First-principles data

| compound | case | theory | remark | log10 of the reactive sticking probability at 300 °C, assuming no blocking by the layer |
|---|---|---|---|---|
| reaction Rh(acac)(cod)* → Rh(cyclo[CH2CH2CHCHCH2CHCHCH])(acac)* + H* on Rh(111) precovered with 5.1 O per nm² | 1.57 nm² cell, acac: acetylacetonate, cod: 1,5-cyclooctadiene | harmonic transition-state theory on r²SCAN+rVV10//rev-vdW-DF2 | the same calculation in rev-vdW-DF2 missed its lab check on clean surfaces' barriers; any barrier to entering the layer is left out; the slab's lower magnetic state isn't used; may be too fast, as any rise to the separated fragments isn't counted | 0.0 |
| Ir(CH2CHCH2)3* → Ir(CH2CHCH2)2(CH2CCH2)* + H* on Ir(111) already carrying 5.0 × 10¹⁴ CH3C/cm² | surface cell area 1.61 nm² | harmonic transition-state theory on r²SCAN+rVV10//rev-vdW-DF2 | the same calculation in rev-vdW-DF2 missed its lab check on clean surfaces' barriers; the barrier may be too low, as DFT didn't follow the whole path; any barrier to entering the layer is left out | 0.0 |
| reaction Mo(CH2CHCH2)Cp(CO)2* → MoCp(CO)2* + CH2CHCH2* on Mo(321) precovered with 6.6 CO per nm² | surface cell area 1.67 nm² | harmonic transition-state theory on optB88-vdW//rev-vdW-DF2 | the same calculation in rev-vdW-DF2 missed its lab check on clean surfaces' barriers; the barrier may be far too high, as the path may not begin at the reactant's lowest pose; any barrier to entering the layer is left out; the saddle is mainly another motion than the bond's breaking; may be too fast, as any rise to the separated fragments isn't counted | 0.0 |
| reaction HCHO* → CH2* + O* on Ru(0001) precovered with 1.3 DMBD per nm² | 1.59 nm² cell, dmbd: 2,3-dimethylbutadiene | harmonic transition-state theory on rev-vdW-DF2 | this method missed its lab check on clean surfaces' barriers; any barrier to entering the layer is left out | 0.0 |
| the reaction SiH3Cl* → SiH2Cl* + H* on Si-terminated TaSi2(10-12) precovered with 7.9 Br per nm² | 1.53 nm² cell | harmonic transition-state theory on r²SCAN+rVV10//rev-vdW-DF2 | the same calculation in rev-vdW-DF2 missed its lab check on clean surfaces' barriers; the layer has a lower arrangement that the search missed; the surface itself rearranges; may include a further rebuilding of the surface | -11.6 |